Mo3Te4 [R-3], Bi substituting for Mo, 1 in 12 by GGA-PBEsol -> substitutional energy 2.6 eV
Ti₆Ir₇Al₁₆ [Fm-3m], Mn_{Ir} (site 1 of 2), site fraction 1/7 by PET-OMat-S (machine-learned potential) -> substitutional energy 2.3 eV